We ran r2SCAN on the (10-11) Au4In2Sb surface (R-3m, no. 166) (d_slab = 9.3 Å) (remark: doubtful: the cells may differ in a second way, such as a distortion that only some of them made, so their differences needn't come from the stated change) and found that its E_vac − E_F is 4.6 eV.
When GeSc2Te4 (I-4m2, no. 119) is calculated with r2SCAN, the volume is 29 Å³/atom.
We ran r2SCAN on silicon on the gallium site (Si_Ga) in V4NiGaC2 (P-6m2, no. 187) (site fraction 1/4) and found that its substitution energy is 0.1 eV.
We ran LDA on a neutral missing zinc atom (V_Zn) in MgCd2ZnSe4 (P-42m, no. 111) (32-atom host supercell) (remark: doubtful) and found that its net μ_spin per cell is 0.003 μ_B.
We ran MACE-MPA-0 (machine-learned potential) on manganese on the nickel site (Mn_Ni) (next to 1 Ge, 3 Ni, 6 Ru and 4 Si) in Ru2Ni5Ge2Si2 (P3m1, no. 156) (site fraction 1/15) and found that its substitution energy is 0.1 eV.
When silver on the palladium site (Ag_Pd) in TiPt9Pd2 (P4/mmm, no. 123) (site fraction 1/4) is calculated with r2SCAN+rVV10, the substitution energy is 0.2 eV.
We ran r2SCAN+SOC on the (10-10) Mg3Y3PtSi2 surface (P-62m, no. 189) (d_slab = 18.6 Å) and found that its density of states within about 0.2 eV of the Fermi energy is 0.372 states/eV per atom.
We ran r2SCAN on neutral interstitial lithium (Li_i) in Pb3Zr2TiO9 (P3m1, no. 156) (relative to the pure elements, supercell of 30 atoms) and found that its energy of formation is 0.1 eV.
We ran PET-MAD-S 1.6 (machine-learned potential) on Nb substituting for Ta in TaCuGa2 (P4/mmm) (1 in 8) and found that its substitution energy is -0.6 eV.
When the (10-10) surface of Nb2Co3Al (P63/mmc) (12.6 Å film) is calculated with PBEsol, the theoretical bandgap energy is 0.0 eV.
We ran TM on the (11-20) surface of Ba2Pt (R-3m) (6.8 Å film) and found that its density of states within about 0.2 eV of the Fermi energy is 0.714 states/eV per atom.
When the (110) Zr6N5 surface (C2/m, no. 12) (d_slab = 13.9 Å) is calculated with HSE06, the density of states within about 0.2 eV of the Fermi energy is 0.352 states/eV per atom.